Simulation summary

When the Nb8V2Mo (100) surface (C2/m) (15.1 Å thin film) is calculated with r²SCAN+SOC, the WF is 4.01 eV.